DFT results

Formula, Symmetry, measured, Functional, Result
YSc4O, Cmcm, -, r2SCAN+rVV10, density 3.79 g/cm³; energy above competing phases 128 meV/atom; cohesive energy 4.97 eV/atom; states at Fermi level 0.89 per eV per atom
BiNbO4, P2/c, BiNbO4 (phase not stated): density = 7.297 g/cm³ (from XRD lattice parameters), r2SCAN+rVV10, density 7.75 g/cm³; energy above competing phases 9 meV/atom; cohesive energy 5.80 eV/atom
MgNb2O6, R3, "MgNb2O6 (magnocolumbite, Pbcn): density = 4.99 g/cm³", r2SCAN meta-GGA, density 4.62 g/cm³; energy above competing phases 75 meV/atom; cohesive energy 6.42 eV/atom
Zr3TiPt2N, Fd-3m, -, r2SCAN meta-GGA, density 10.44 g/cm³; energy above competing phases -12 meV/atom; cohesive energy 6.74 eV/atom; states at Fermi level 0.30 per eV per atom
Ni4MnO5, R-3m, -, r2SCAN+U, density 6.48 g/cm³; energy above competing phases 9 meV/atom
Be6Si4CO12, I-43m, -, r2SCAN meta-GGA, density 3.01 g/cm³; energy above competing phases 71 meV/atom; cohesive energy 6.32 eV/atom
K3V5O14, P-1, -, r2SCAN+rVV10, density 3.05 g/cm³; energy above competing phases 37 meV/atom; cohesive energy 5.59 eV/atom
Li3YMg4, Im-3m, -, r2SCAN meta-GGA, density 1.78 g/cm³; cohesive energy 1.89 eV/atom
Ge2TeI2, R-3m, -, r2SCAN+D4, density 5.44 g/cm³; energy above competing phases 38 meV/atom
Sc3HfN4, I4/mmm, -, r2SCAN meta-GGA, density 6.73 g/cm³; energy above competing phases -4 meV/atom; states at Fermi level 0.15 per eV per atom
NaZn9Ga2, I41/amd, -, r2SCAN meta-GGA, density 6.50 g/cm³; energy above competing phases 56 meV/atom; cohesive energy 1.70 eV/atom; states at Fermi level 0.22 per eV per atom
LiPa2Ru4Sn, P4/mmm, -, r2SCAN meta-GGA, density 11.70 g/cm³; cohesive energy 5.70 eV/atom; states at Fermi level 0.493 per eV per atom